[r2SCAN] Ca2ScRhO6 (P21/c): incompressibility = 167 GPa
[r2SCAN] Mn8AlSi7N16 (I-4, #82), neutral vacancy on the N sublattice (VN): net magnetic moment of the vacancy supercell relative to the pristine supercell = 0.23 μB
[r2SCAN+rVV10, with faces that a learned potential relaxed and DFT didn't] SrBi2O4 (C2/m): formation energy of a 5 nm nanoparticle from MLIP-relaxed slabs (no DFT relaxation) = -1.850 eV per atom
[DD-r2SCANH with spin-orbit coupling] Cd2HfSiO6 (P21/c, #14): DD-r2SCANH minimum direct gap minus fundamental gap = 0.00 eV
[r2SCAN] TlCa2Mo2ReO12 (C2/c, #15): mean atomic volume = 14.4 Å³ per atom
[HSE06] Li2NdCuOSeS (Pmmn, #59) (remark: 4f levels left out): theoretical lowest direct bandgap = 3.08 eV
[a hydrogen-like model (on r2SCAN's band mass)] MgTe (Fm-3m, #225), interstitial H (H_i) (remark: a hydrogen-like estimate): donor ionisation energy (EC − ED) = 0.01 eV, deepest defect transition level, from the nearer of the VBM and CBM = 0.01 eV
[r2SCAN+rVV10] NaCuReCl6 (P21, #4): largest atomic magnetic moment = 1.73 μB, magnetic polarization J = 0.00 T, FM stabilisation energy against the most favourable competing order = -13 meV per magnetic atom
[HSE06] AlO(OH) (P21/m): theoretical band-gap energy = 7.65 eV
[r2SCAN+rVV10] PbY7Bi8Te24 (R3m): theoretical band-gap energy = 0.00 eV
[r2SCAN+rVV10] AgTiP2S6 (C2, #5): ρ = 3.24 g cm⁻³, energy above the convex hull of competing phases = 21 meV per atom, atomization energy per atom = 3.98 eV per atom
[HSEsol] Ca3Al2O5F2 (I4/mmm): mean atomic volume = 11.0 Å³ per atom
[r2SCAN] Mg3Ni3Al2 (P4/mmm): magnetic moment per atom = 0.00 Bohr magnetons per atom
[r2SCAN] Co2ZrAl (Fm-3m): mean atomic volume = 14.1 Å³ per atom
[r2SCAN+rVV10] BaTi3Bi5 (P6/mmm, #191): magnetic moment per atom = 0.00 Bohr magnetons per atom
[r2SCAN+rVV10] Li2NiSn (F-43m, #216): mean atomic volume = 14.2 Å³ per atom